Computed values

BaCu2S2 (I41/amd) (light: 405, lifetime: 1, gap: HSE06, bands: semilocal) was studied in a photovoltaic cell's simulation (drift-diffusion, with HSE06's gap and AMSET on r2SCAN's bands), where its optical-to-electrical conversion efficiency under 405 nm laser irradiation equals 58.7 %, its PV cell open circuit voltage under laser light (λ = 405 nm) equals 2.20 V, its short-circuit responsivity under a 405 nm laser equals 321 mA/W and its FF under 405 nm laser irradiation equals 83 %.
MgZnTe2 (Pna21) (light: 405, lifetime: 1, gap: HSE06, bands: semilocal) was studied in a photovoltaic cell's simulation (drift-diffusion, with HSE06's gap and AMSET on r2SCAN's bands), where its optical-to-electrical conversion efficiency under 405 nm laser irradiation equals 59.0 %, its PV cell open circuit voltage under laser light (λ = 405 nm) equals 2.06 V, its short-circuit responsivity under a 405 nm laser equals 322 mA/W and its FF under 405 nm laser irradiation equals 89 %.